Calculated properties

beta-Ga2O3 (C2/m, no. 12), complex of Sn incorporated on the Ga sublattice and Zn incorporated on the Ga sublattice (Sn_Ga–Zn_Ga), charge +1, spin 1/2, on the Ga site with 4 O at a mean 1.84 Å and the Ga site with 6 O at a mean 2.00 Å, about Cs symmetry, nucleus: O with 2 Ga at 1.80 to 1.88 Å and 1 Zn at 1.87 Å, 2.99 Å from the atom with the most spin, mean of 2 alike by PBEsol on HSE06 geometries → isotropic part of the ¹⁷O hyperfine tensor -3.25 MHz, axial component of the ¹⁷O hyperfine tensor, (A∥ − A_iso)/2 -10.0 MHz, eQV_zz/h at the ¹⁷O nucleus 5.64 MHz, site spin magnetisation (Voronoi-cell integration) 0.070 electrons
HfO2 (Pca21, no. 29), Ta incorporated on the Hf sublattice (Ta_Hf), charge -2, spin 1/2, about C1 symmetry, nucleus: O with 1 Ta at 2.06 Å and 2 Hf at 2.12 to 2.13 Å, 2.06 Å from the atom with the most spin by HSE06 (remark: this charge is never the stable one; the electron may be partly the host's own) → ¹⁷O A-tensor eigenvalue of smallest magnitude 3.46 MHz, ¹⁷O principal hyperfine coupling constant (middle by magnitude) 4.47 MHz, oxygen-17 hyperfine interaction tensor eigenvalue farthest from zero -8.63 MHz, core contribution to the ¹⁷O Fermi contact term 2.22 MHz
amorphous In-Ga oxide (In:Ga = 1:5), O atom (bonded to 1 In and 3 Ga; 2.31 Å from the defect) at an O vacancy (charge +2; the missing O was bonded to 1 In and 2 Ga; nearest metals Ga at 2.1 Å, Ga at 2.3 Å, In at 2.4 Å, Ga at 3.1 Å and Ga at 3.2 Å) by r²SCAN (remark: not checked against measurements; a learned potential made the glass; includes a lasting rearrangement of the glass; without the cell's charged background, about 0.2 eV higher per unit of positive charge; with the core hole its sign may differ) → O 1s XPS binding energy shift (initial-state approximation) referenced to the mean of all O sites in the defect-free film 0.55 eV, initial-state ΔBE(O 1s) vs. the same atom without the defect 0.21 eV
amorphous In-Ga-Zn-O (In:Ga:Zn = 1:2:1), O atom (bonded to 1 In and 2 Ga; 3.23 Å from the defect) at interstitial H (charge -1; as a hydroxyl; nearest metals Ga at 2.3 Å, Ga at 2.3 Å, Zn at 2.8 Å, Zn at 3.0 Å and In at 3.0 Å) by HSE06 on r2SCAN geometries (remark: such values missed their lab check; a learned potential made the glass; metals trap two of the electrons, and in HSE06 such forms are almost never as stable as charge +1; includes a lasting rearrangement of the glass) → electric quadrupole coupling constant C_Q of the O-17 nucleus 4.75 MHz
Si(100)-(2×1), with one H on each dimer atom, N atom (in NO; bonded to O, and to 2 Si of the surface) of reacted NO (inserted into a surface Si-Si bond), coverage 0.85 per nm² by PBEsol ΔSCF on r2SCAN+rVV10 geometries (remark: not checked against measurements; other products may be lower; less sure, as electrons probably drifted into a level that the hole pulls down) → N 1s binding energy shift relative to N bonded to 3 H in gas-phase NH3 -1.68 eV
Mg at the Ru(0001)/TiN(111) coincidence interface with Ti-terminated TiN, one solute atom per 1.01 nm², with TiN strained 0.3% and 0.3% to fit a 16:13 surface-cell match at 13.9° rotation by PBEsol (remark: not checked against measurements; an idealized interface, with no sites tried inside the TiN) → E_seg at the most favorable segregation site, relative to a substitutional site in bulk Ru (negative if bound) -0.31 eV
amorphous In-Ga-Zn-O (In:Ga:Zn = 2:1:2), O atom (bonded to 2 In, 1 Ga and 1 Zn; 3.63 Å from the defect) at interstitial H (charge -1; as a hydroxyl; nearest metals Zn at 2.4 Å, In at 2.5 Å, Zn at 2.6 Å, Zn at 3.0 Å and In at 3.0 Å) by r²SCAN (remark: not checked against measurements; a learned potential made the glass; it may ionize in a larger cell; metals trap two of the electrons, and in HSE06 such forms are almost never as stable as charge +1; includes a lasting rearrangement of the glass; without the cell's charged background, about 0.2 eV higher per unit of positive charge; with the core hole its sign may differ) → O 1s XPS binding energy shift (initial-state approximation) referenced to the mean of all O sites in the defect-free film -0.59 eV, initial-state ΔBE(O 1s) vs. the same atom without the defect 0.05 eV
a-InZnO (In:Zn = 2:1), O atom (bonded to 3 In and 1 Zn; to 2 In and 1 Zn without the defect; 2.60 Å from the defect) at an O vacancy holding one H (charge +1; as H on metal; the missing O was bonded to 3 In and 1 Zn; nearest metals Zn at 2.0 Å, In at 2.1 Å, In at 2.2 Å, In at 2.8 Å and In at 3.5 Å) by r²SCAN (remark: such values missed their lab check; a learned potential made the glass) → electric quadrupole coupling constant C_Q of the O-17 nucleus 3.14 MHz, quadrupolar asymmetry 0.71
cubic Y2O3 (Ia-3), vanadium (V, which isn't a vacancy) on Y's site, on the Y site with 6 O neighbours at a mean 2.28 Å, net spin 0 μB at charge +2 and 1 μB at charge +1 by r²SCAN (remark: the host also self-traps holes; such barriers missed their lab check, and real ones can be far lower) → classical barrier to hole trapping by the defect in charge state +1, from configuration-coordinate curves 0.10 eV, Marcus activation energy for hole capture by the defect in charge state +1 0.05 eV
α-cristobalite SiO2(101) with 4.9 single silanols per nm², band of the C-C stretch of CH bonded to two C and Hf (the lower in wavenumber of 2 such; 2 modes per cell) at the reacting site after the step O-Hf(C5H5)2Cl* + H2O → O-Hf(C5H5)2(OH)* + HCl (earlier: HfCp2Cl2 binds at O-H and loses Cl as HCl), 1.6 nm² cell by PBEsol (remark: not checked against measurements; another conformer than in r2SCAN+rVV10; the product may have lower forms) → IR intensity per cell from the dynamic dipole normal to the surface 7.6 km/mol
Ti-doped t-Hf0.25Zr0.75O2 (P42/nmc, 3.12% Ti on cation sites), zero external stress, random alloy modelled by one Zr24Hf7TiO64 SQS by HSE06 (remark: not checked against measurements) → shortest pseudocubic lattice parameter 5.066 Å, second-longest pseudocubic lattice parameter 5.066 Å, largest pseudocubic lattice parameter 5.199 Å
Ge(111) with every top Ge atom bearing a single H, etch step (*Ge)SiH2Cl + H(g) → *Ge• + SiH3Cl(g) (H• breaking the last Si-Ge back bond, from the Si side), 1.25 nm^2 surface supercell by r2SCAN+rVV10 (remark: not checked against measurements) → adsorption energy of the reactant in the initial state, negative when bound -0.05 eV, net reaction energy including product desorption, relative to the separated reactants -1.14 eV, reaction energy from the separated reactants to the adsorbed products, before desorption -1.39 eV, product desorption energy 0.25 eV
(0001)-oriented wurtzite Zn0.67Mg0.33O between short-circuited silicon-terminated NiSi2(111) electrodes, 8 cation planes, ordered alloy with zigzag chains of the minority cation, fluorite-type NiSi2 strained to the film, abrupt single-domain model by PBEsol on r2SCAN+rVV10 geometries (remark: the same calculation in r2SCAN+rVV10 missed its lab check; carriers spilled into the film in r2SCAN+rVV10, so barriers and fields reflect a pinned band edge, not the interface; includes any change in the interface's bonding) → change in electron Schottky barrier height on polarization reversal (P away from minus toward the electrode) 0.03 eV
6-atom Re cluster on clean beta-phase Si3N4(0001), not reacted with the substrate by r2SCAN+rVV10 (remark: this method missed its lab check; the surface is metastable, as it has a lower form) → heaped or upright minus flat-lying energy difference -0.68 eV
reaction 12 Al(CH3)2Cl(g) + ScI3(g) → Al3Sc(s) + 6 Al(CH3)Cl2(g) + 3 AlI(g) + 18 CH3(g) by CCSD(T) with measured sublimation enthalpies and rev-vdW-DF2's formation energy of the solid → Δ_rH(298 K) 35.23 eV
Al(CH3)I2* dissociating to Al(CH3)I* + I* on Al/Cu-terminated η2-CuAl(001) (b < c < a) by rev-vdW-DF2 (remark: this method missed its lab check; the saddle has no imaginary mode on a rigid slab) → energy barrier for the surface reaction from the adsorbed initial state 0.36 eV, TS energy vs. gas-phase reactant -1.92 eV
W (Im-3m, no. 229), osmium replacing tungsten at the 71-degree mixed (1/2)⟨111⟩ dislocation, dislocation with b = 1/2⟨111⟩ lying along ⟨111⟩ in the (110) slip plane, defect–image distance 8.2 Å along the line by PBEsol → shortest interatomic distance to Os in the bulk crystal 2.74 Å, q_Löwdin(Os), bulk 0.26 e
Al(C2H5)F/RuAl(110) with mixed Al/Ru termination by rev-vdW-DF2 → Al–F bond distance in the adsorbate 1.67 Å
CoSi (P213, no. 198), isolated 1.86 nm thick (110) slab, 36 atomic planes, top and bottom surfaces Si-terminated, each truncated 0.58 Å outside the adjacent Co/Si plane by r²SCAN (remark: magnetic here, unlike the bulk, perhaps spuriously; functionals differ widely on its moments) → Fermi-level DOS per atom 0.232 states/(eV atom)
amorphous InGaZnO4, O atom (neighbours In at 2.06 Å (which has 4 O), In at 2.07 Å (4 O), In at 2.17 Å (6 O); 2.48 Å from the defect) at an O vacancy (charge +2; the missing O was bonded to 3 In; nearest metals In at 2.1 Å, In at 2.2 Å, In at 2.4 Å, Ga at 3.2 Å and In at 3.3 Å), convolved with a 1 eV broadening function, energies calibrated on the observed peak of ZnO by r2SCAN with a full core hole (remark: not checked against measurements; a learned potential made the glass) → maximum cross-section σ_max of the 1st of 2 O K-edge absorption peaks 1.13 Mb, oxygen K-edge photoabsorption cross section at peak 2 of 2 0.69 Mb
SiH3Cl* → SiH2Cl* + H* on Ni/Si-terminated NiSi(111) with 1.9 (EtCp) per nm² already adsorbed, cell cross-section 1.54 nm^2 by r2SCAN+rVV10//rev-vdW-DF2 (remark: the same calculation in rev-vdW-DF2 missed its lab check on clean surfaces' barriers; an adsorbed state may be short-lived; no saddle, as the path falls straight to the products) → proposed-path barrier height above the adsorbed initial state 0.19 eV
a-GaZnO (Ga:Zn = 2:1), O atom (bonded to 3 Ga; 2.74 Å from the defect) at an O vacancy holding one H (charge +1; as H on metal; the missing O was bonded to 3 Ga; nearest metals Ga at 1.8 Å, Ga at 1.9 Å, Ga at 2.8 Å, Ga at 3.5 Å and Ga at 3.7 Å) by r²SCAN (remark: such values missed their lab check; a learned potential made the glass; includes a lasting rearrangement of the glass) → electric quadrupole coupling constant C_Q of the O-17 nucleus 6.43 MHz, quadrupolar asymmetry 0.14
Zn2SnO4 (P4122) with 12.5% of the Sn sites occupied by Ce (1.5×10²¹ cm⁻³), regularly spaced neutral dopants, constrained to the pristine r2SCAN cell, no SO coupling by LAK on r2SCAN geometries (remark: not checked against measurements) → computed mean energy of the Ce f level in the gap (above the valence band edge) 2.29 eV, computed bottom of the Ce f level in the gap (above the valence band edge) 2.29 eV, computed top of the Ce f level in the gap (above the valence band edge) 2.29 eV, filling of the Ce f level in the gap 0.0 %, share on Ce of the Ce f level in the gap 99 %
diffusion of the pair of substitutional Ag and a vacancy on Si sites along the (114)[1-10] symmetric tilt grain boundary in C11b WSi2 by PBEsol (remark: not checked against measurements; may be too low, as the bulk's cell is small) → migration barrier in the easiest direction minus the bulk's, plus the segregation energy -2.86 eV
o-phase Hf0.5Zr0.5O2 MIM stack (TiN(111) electrodes, O excess of 5.6 atoms nm⁻²), O atom (bonded to 1 Hf at 2.07 Å and 3 Ti at 2.09 to 2.34 Å; 2.9 Å from the defect's centre; 1.3 Å outside the electrode's outer plane that the polarization points towards) at Cl on N's site (0.9 Å into the electrode from the electrode's outer plane that the polarization points towards) in a stack by r²SCAN (remark: one small model of the interface; the oxide has a head-to-head domain wall) → ground-state atoms-in-molecules (AIM) charge on O -1.40 e
interstitial H close to the interface of HfO2 on the Ga-terminated (001) surface of GaAs, 5.4 Å into the GaAs from interface 2, the lower cation-terminated (001) face of GaAs against HfO2, bonded to 1 As + 1 Ga at charge +1, bonded to 1 Ga at charge -1 by r²SCAN (remark: one site in one model; one charge is only metastable; the same calculation in HSE06 missed its lab check) → trap energy E_T − E_V for the +1/0 transition, with respect to the GaAs valence band 0.90 eV
hafnon (HfSiO4), Cu incorporated on the Hf sublattice (Cu_Hf), charge 0, spin 3/2, about Cs symmetry, nucleus: O with 1 Si at 1.64 Å, 1 Cu at 2.02 Å and 1 Hf at 2.27 Å, 2.02 Å from the atom with the most spin by r2SCAN on HSE06 geometries (remark: a lower, rearranged state exists; the ground state is unsure; in a test radical the isotropic part was over 25% off the all-electron value) → isotropic part of the ¹⁷O hyperfine tensor -25.5 MHz, axial component of the ¹⁷O hyperfine tensor, (A∥ − A_iso)/2 -5.97 MHz
Ni3Si (Pm-3m), dissolved Au, rich limits set by the pure elements or spontaneous vacancies, ignoring other compounds by PBEsol on r2SCAN geometries (remark: not checked against measurements) → equilibrium E_a for interstitial diffusion from the ground-state site, Ni-rich 5.18 eV, equilibrium E_a for interstitial diffusion from the ground-state site, Si-rich 5.68 eV
a-InGaO (In:Ga = 1:2), In atom (bonded to 6 O at 2.10 to 2.22 Å), melt-quench model no. 6, without defects by r2SCAN with semicore states (remark: such values missed their lab check, which had only other elements; a learned potential made the glass) → quadrupole coupling constant C_Q of ¹¹⁵In 133 MHz
tetragonal BaTiO3 (P4mm), interstitial Li by r2SCAN with HSE06 band edges (remark: the perfect host is probably unstable at 0 K; a lower state may be missing) → highest stable charge q 1 e, lower end of the stable charge-state range 0.00 e
Cu (Fm-3m), Ir-O pair (Ir on Cu's site and interstitial O), 108-site supercell, 3.16 Å apart, sharing 3 host neighbours, O beside 6 Cu by r²SCAN → excess relaxation volume of the pair over the two separated defects combined -0.7 Å3, maximum host-atom displacement 0.19 Å, Bader charge on Ir -0.68 e, minimum Ir-Cu distance 2.54 Å, distance of the iridium atom from its nominal lattice position 0.04 Å, Bader charge on O -1.13 e
reaction AlCl* + H* → Al* + HCl* on Al-terminated D023-ZrAl3(110) by rev-vdW-DF2 (remark: this method puts whole depositions too far uphill) → reaction energy at infinite separation of the adsorbed species 1.50 eV